Task: estimate the ωB97M-V//ωB97X-D3(BJ) result for the gas-phase dissociative ionization e⁻ + ZnH(NMe2) → ZnH⁺ + NMe2 + 2 e⁻ (remark: not checked against measurements).
Answer: thermochemical threshold energy at 0 K 10.77 eV

Task: estimate the RPBE//rev-vdW-DF2 result for NH2NH adsorbed on Ru(0001) precovered with 1.3 dmbd per nm² (1.59 nm² cell, dmbd: 2,3-dimethylbutadiene) (remark: the same calculation in rev-vdW-DF2 missed its lab check on clean surfaces).
Answer: formation energy (against NH3(g) and H2(g)) 1.35 eV

Task: estimate the transition-state theory on rev-vdW-DF2//r²SCAN+rVV10 result for the reaction 2 CH3SO3* → C2H6SO3* + SO3* at a full inhibitor layer of methanesulfonic acid (bound by MeSO3H → CH3SO3* + ½ H2; 5.4 per nm²) on clean Cu(111) (in-plane cell area 1.48 nm²) (remark: r2SCAN+rVV10 missed its lab check on layers' densities and losses; faster ways of decomposing weren't searched; other bonds change too; the product can fall back, so it assumes a further step that takes 1 s; the products may lie far above their lowest places; with estimated vibrations).
Answer: log10 of the net rate per site in s⁻¹, ignoring competing reactions (150 °C) -10.7, log10 of the net rate per site in s⁻¹, ignoring competing reactions (250 °C) -8.6, log10 of the net rate per site in s⁻¹, ignoring competing reactions (350 °C) -7.2 and log10 of the net rate per site in s⁻¹, ignoring competing reactions (450 °C) -6.2

Task: estimate the ωB97X-D3(BJ) result for gaseous In(MeCp)Me⁻ (singlet, rearranged, anion of: methyl(methylcyclopentadienyl)indium).
Answer: zero-point energy 3.897 eV

Task: estimate the HSE result for NiSc [Pm-3m, no. 221] (r2SCAN-relaxed structure).
Answer: mean Fermi velocity 7.93 ×10⁵ m/s

Q: What does CCSD(T)//ωB97X-D3(BJ) give for the gas-phase ion-pair formation e⁻ + InH2(OMe) → InH2⁺ + OCH3⁻ + e⁻ (remark: not checked against measurements)?
A: The thermochemical threshold energy at 0 K is 8.56 eV.

Q: What does r²SCAN+rVV10 give for P42/nmc-phase ZrO2 with 12.5% Si on the cation sublattice, dopants filling neighbouring cation planes one by one, the planes normal to the c axis of the polar phase (Zr28Si4O64 supercell, zero stress) (remark: the tetragonal cell is distorted, and is tetragonal only on average)?
A: The effective coordination number of Si is 4.0, the mean bond length of Si is 1.665 Å, the effective coordination number of Zr is 6.5, the mean bond length of Zr is 2.141 Å, the effective coordination number of O is 2.7 and the mean bond length of O is 2.015 Å.

Task: estimate the rev-vdW-DF2 result for the dissociation of adsorbed SiH2F into adsorbed SiH2 and F on Ir(111) (remark: not checked against measurements).
Answer: reaction energy (each species adsorbed separately) 0.89 eV

Task: estimate the PBE0-D3(BJ)//ωB97X-D3(BJ) result for the ionizing electron–Ru(CO)3(N2) collision producing Ru(CO)3 + N2⁺ + 2e in the gas phase (remark: not checked against measurements).
Answer: thermochemical threshold energy at 0 K 16.66 eV

Task: estimate the HSE06 (partly with r²SCAN force constants) + T-matrix and Boltzmann transport result for an arsenic-on-antimony substitution in zinc-blende AlSb (neutral charge state, defect density 1×10²⁰ cm⁻³) (remark: the same calculation in r2SCAN missed its lab check).
Answer: mean phonon-defect scattering rate from the mass change alone (0.5 THz) 0.0091 ns⁻¹, mean phonon-defect scattering rate from the mass change alone (1 THz) 0.16 ns⁻¹, mean phonon-defect scattering rate from the mass change alone (1.5 THz) 1.2 ns⁻¹, mean phonon-defect scattering rate from the mass change alone (2 THz) 6.4 ns⁻¹ and mean phonon-defect scattering rate from the mass change alone (3 THz) 30 ns⁻¹

Task: estimate the transition-state theory on rev-vdW-DF2//r²SCAN+rVV10 result for HfCl4 adsorbed on a full inhibitor layer of pyrrole (bound by pyrrole → C4H4N* + ½ H2; 4.7 per nm²), less one molecule per cell, on bare W(110) (1.48 nm² cell, gas at 10 Pa) (remark: not checked against measurements; with estimated vibrations).
Answer: log10 of the equilibrium fractional coverage by the intact molecule, ignoring reactions (250 °C) -3.0

Task: estimate the rev-vdW-DF2//r²SCAN+rVV10 result for the etch step (*Si)2(*SiI)SiI + I2(g) → (*Si)2SiI2 + *SiI2 (I2 breaking the Si-Si dimer bond) on Si(100)-(2×1):I with one I on each dimer atom (1.18 nm² slab cell) (remark: not checked against measurements; a ligand bridges two atoms, which the equation doesn't show; includes the strain of a crowded layer; other bonds change too).
Answer: reaction energy (from the separated reactants to the product) 1.86 eV

Q: What does HSE06 on r²SCAN geometries give for an O atom (bonded to 3 In and 1 Ga; 3.29 Å from the defect) at interstitial H (charge -1; as a hydroxyl; nearest metals In at 2.6 Å, In at 2.8 Å, In at 2.8 Å, In at 2.9 Å and Ga at 3.0 Å) in amorphous In-Ga mixed oxide with a molar In-to-Ga ratio of 3:1 (remark: such values missed their lab check; a learned potential made the glass; the structure isn't a minimum in HSE06; it may ionize in a larger cell; metals trap two of the electrons, and in HSE06 such forms are almost never as stable as charge +1; includes a lasting rearrangement of the glass)?
A: The quadrupole coupling C_Q of ¹⁷O is -2.66 MHz.

Task: estimate the r²SCAN+rVV10 on rescaled rev-vdW-DF2 geometries result for Cl substituting for one Si atom at a depth of 0.5 Å in Si-terminated tetragonal MoSi2(112) (optimized geometry has Cl off its nominal site) (remark: the same calculation in rev-vdW-DF2 missed its lab check on pure metals).
Answer: substitution energy (Cl taken from gaseous HCl minus ½ H2, Si returned to solid Si) -0.37 eV and segregation energy (from the like site 4.4 Å deep, negative if this site is favored) -4.40 eV

Q: What does HISS give for near-interface Sn_In in an a-Al2O3/a-In3GaZn2O8 stack (2.4 Å into the a-In3GaZn2O8 from interface 1) (remark: one site in one model; shallow levels aren't counted)?
A: The stable charge across the gap of amorphous In3GaZn2O8 is 1 e.

Task: estimate the harmonic transition-state theory on rev-vdW-DF2 result for the dissociation of adsorbed CHCC into adsorbed CCC and H on Mo(111) (remark: this method missed its lab check on barriers).
Answer: log10 of the forward rate constant in s⁻¹ (200 °C) 0.6, log10 of the forward rate constant in s⁻¹ (300 °C) 2.7, log10 of the forward rate constant in s⁻¹ (400 °C) 4.2 and log10 of the backward rate constant in s⁻¹ (300 °C, per site at unit coverages) 6.9